Computed values

rhombohedral AgS3Sb (space group #148) | r2SCAN+rVV10 shifted to the HSE06 gap | calculated onset above band gap 0.13 eV | onset of direct absorption at 10 per μm 2.16 eV | direct absorption at 589 nm 8.0 per μm | efficiency of an ideal solar cell 0.5 μm thick by direct absorption 27.1 %
monoclinic La4N2Te3 (space group #12) | r2SCAN+rVV10 shifted to the HSE06 gap | calculated onset above band gap 0.52 eV | onset of direct absorption at 10 per μm 2.05 eV | direct absorption at 589 nm 9.4 per μm | efficiency of an ideal solar cell 0.5 μm thick by direct absorption 16.9 %